Compound & Space group & Case & Method & Result \\
\hline
BaLaCoNbO6 & P1 & - & r2SCAN+U & quadrupole coupling size (La) 50.6 MHz; highest NQR line (La) 10.8 MHz; field gradient Vzz (Co) 9.90 ×10²¹ V/m²; field gradient's asymmetry (Co) 0.08; quadrupole coupling size (Co) 101 MHz; highest NQR line (Co) 21.5 MHz \\
C10H14CuN4O12 & P-1 & - & r2SCAN+rVV10 & elastic constant (C11) 48.2 GPa; elastic constant (C12) 25.4 GPa; elastic constant (C13) 27.4 GPa; elastic constant (C22) 27.5 GPa; elastic constant (C23) 17.5 GPa; elastic constant (C33) 81.5 GPa \\
Au7 Pt1 Zn4 & P$\bar{1}$, triclinic & - & DFT (r2SCAN) & resistivity times mean free path along worst axis 20.1 ×10⁻¹⁶ Ω m² \\
Ca2Mg2Bi3 & C2/m & - & r2SCAN + spin-orbit coupling & r2SCAN gap with the coupling 0.10 eV \\
W3MnIr4 & I4/mmm & - & r2SCAN + spin-orbit coupling & magnetic anisotropy constant 1.04 MJ/m³; magnetic anisotropy energy 0.75 meV per magnetic atom \\
Au1 Pu1 Rh2 & P4/mmm, tetragonal & - & DFT (r2SCAN) & absorption of a small sphere in water (400 to 700 nm) 8.3 μm²/μm³; absorption of a small sphere in water (700 to 1350 nm) 6.1 μm²/μm³ \\
Ni9InSb2 & P4/mmm & - & DFT (r2SCAN) & interband ε2 (3 eV) 8.4; interband ε2 (5 eV) 8.9 \\
Ni1 Pd3 Se4 & P4$_{2}$/m, tetragonal & - & DFT (r2SCAN) & volume 19.4 Å³ per atom \\
Ge1 La4 P2 S1 & P2/m, monoclinic & - & r2SCAN+rVV10 & nearest neighbours (La–P) 3.00 Å; nearest neighbours (La–Ge) 3.04 Å; nearest neighbours (La–S) 3.04 Å \\
Au1 Na4 Sn1 & Fmmm, orthorhombic & 119Sn Mössbauer resonance & DFT (r2SCAN) & isomer shift against CaSnO3 or SnO2 (Sn) 2.14 mm/s; quadrupole splitting (Sn) -0.62 mm/s; field gradient Vzz (Sn) 7.44 ×10²¹ V/m²; field gradient's asymmetry (Sn) 0.18 \\
C$_{8}$H$_{7}$ClFNO & Cc, monoclinic & - & r2SCAN+rVV10 & density 1.59 g/cm³ \\
Ag1 Ba2 F6 & Cmce, orthorhombic & - & DFT (r2SCAN) & effective density of valence states at 300 K 9.4e+20 per cm³; distance to the next valence band of its spin 0.00 eV; distance to the valence top of the other spin 0.24 eV \\
K1 O10 P3 Th1 & P2$_{1}$2$_{1}$2$_{1}$, orthorhombic & - & DFT (r2SCAN) & formation energy -2.83 eV per atom \\
Mg1 Ta1 Ti2 & P4/mmm, tetragonal & - & DFT (r2SCAN) & interband ε2 (0.5 eV) 70; interband ε2 (0.75 eV) 46; interband ε2 (1 eV) 27; interband ε2 (1.25 eV) 28; interband ε2 (1.5 eV) 26; interband ε2 (2 eV) 21 \\
Ag1 Ba4 Cu1 O6 & Cmcm, orthorhombic & - & r2SCAN shifted to the HSE06 gap & refractive index at long wavelengths 2.27; electronic permittivity 5.16; refractive index at 589 nm 2.63; birefringence at long wavelengths 0.095; birefringence at 589 nm 0.316; onset of direct absorption at 1 per μm 2.42 eV \\
Co4 Rh1 S8 & C2/m, monoclinic & - & DFT (r2SCAN) & plasma frequency 1.89 eV; rms Fermi velocity 1.82 ×10⁵ m/s; resistivity times mean free path 28.2 ×10⁻¹⁶ Ω m²; lowest plasma frequency 1.40 eV; highest plasma frequency 2.13 eV; resistivity times mean free path along best axis 24.4 ×10⁻¹⁶ Ω m² \\
Ba3SrBiO6 & R-3 & - & r2SCAN shifted to the HSE06 gap & computed onset above band gap 0.33 eV; onset of direct absorption at 10 per μm 3.60 eV; direct absorption at 589 nm 0.00 per μm; efficiency of an ideal solar cell 0.5 μm thick by direct absorption 6.4 % \\
Ca3 Cu2 P4 V2 & P$\bar{3}$m1, trigonal & - & DFT (r2SCAN) & largest spin moment within a sphere 1.51 μB \\
C$_{8}$H$_{8}$N$_{2}$O$_{4}$ & P$\bar{1}$, triclinic & - & hybrid DFT (HSE06) & computed band gap 3.00 eV \\
Sc4CuS2 & Cmcm & - & DFT (r2SCAN) & electrons per atom (filled shells, Sc 3d) 1.9; band centre from the Fermi level (filled shells, Sc 3d) -2.14 eV; electrons per atom (filled shells, Cu 3d) 9.7; band centre from the Fermi level (filled shells, Cu 3d) -3.23 eV; electrons per atom (filled shells, S 3p) 4.7; band centre from the Fermi level (filled shells, S 3p) -5.39 eV \\
Co10 Sc1 Zr1 & Pmmm, orthorhombic & - & DFT (r2SCAN) & formation energy -0.09 eV per atom \\
alpha-LiUO2(PO4) & P-1 & - & DFT (r2SCAN) & electron density of states mass 22 m_e; effective density of conduction states at 300 K 2.5e+21 per cm³; distance to the next conduction band 0.05 eV; hole mass 10 m_e; hole density of states mass 6.7 m_e; effective density of valence states at 300 K 4.4e+20 per cm³ \\
Ba3 Pt2 Zn9 & Immm, orthorhombic & - & DFT (r2SCAN) & formation energy -0.36 eV per atom \\
Ba1 Cl6 Na1 U1 & P$\bar{3}$1c, trigonal & - & hybrid DFT (HSE06) & computed least direct gap 3.35 eV \\
Dy1 In2 Ni1 & Cmcm, orthorhombic & - & DFT (r2SCAN) & elastic constant (C44) 56.8 GPa; elastic constant (C55) 83.3 GPa; elastic constant (C66) 37.8 GPa \\
Ge2 Pd1 Pt1 Sr1 & I$\bar{4}$m2, tetragonal & - & DFT (r2SCAN) & width of hyperbolic range 0.00 eV; mean interband ε2 from 800 to 2500 nm 23 \\
Cu2 Sn7 Sr6 & C2/m, monoclinic & - & DFT (r2SCAN) & nearest neighbours (Cu–Sn) 2.72 Å; nearest neighbours (Sn–Sn) 2.91 Å; nearest neighbours (Sr–Cu) 3.35 Å; nearest neighbours (Sr–Sn) 3.40 Å \\
C$_{2}$H$_{2}$BClF$_{3}$N & P$\bar{1}$, triclinic & - & r2SCAN+rVV10 & formation energy -1.25 eV per atom \\
Cs1 O3 P1 & P2$_{1}$/c, monoclinic & - & DFT (r2SCAN) & energy above hull 0.0 meV/atom; cohesive energy 4.97 eV/atom; density 3.77 g/cm³ \\
Cu1 Fe1 Sb4 & P2/m, monoclinic & - & DFT (r2SCAN) & electrons per atom (filled shells, Fe 3d) 6.9; band centre from the Fermi level (filled shells, Fe 3d) -2.36 eV; electrons per atom (filled shells, Cu 3d) 9.7; band centre from the Fermi level (filled shells, Cu 3d) -3.76 eV; electrons per atom (filled shells, Sb 5s) 1.8; band centre from the Fermi level (filled shells, Sb 5s) -9.35 eV \\
Cr4 Cu1 Fe1 S4 Se4 & F$\bar{4}$3m, cubic & - & DFT (r2SCAN) & electron effective mass 4.30 electron masses \\
Ca3 O6 Rh1 & R$\bar{3}$, rhombohedral & - & DFT (r2SCAN) & hole mass (in the ab plane) 6.9 m_e; hole mass (along c) 6.7 m_e \\